DFT results

Calculations on MnFeCo3Ni3 (space group C2/m, #12) with SevenNet-0 (machine-learned potential) yield a cell volume per atom of 11.1 Å³ per atom.

With DFT (r2SCAN), we obtain for PbGe3O8 (space group C2/m, #12) (-1.6% uniaxial strain parallel to [010]) a cell volume per atom of 10.4 Å³ per atom.

With r2SCAN+rVV10, we obtain for Pd3Ni3Ag2AuGa6 (space group R3, #146) a cell volume per atom of 15.3 Å³ per atom.

Calculations on Ge2Te3 (space group P-31m, #162) (+0.5% uniaxial strain parallel to [0001]) with r2SCAN+rVV10 yield a cell volume per atom of 29.7 Å³ per atom.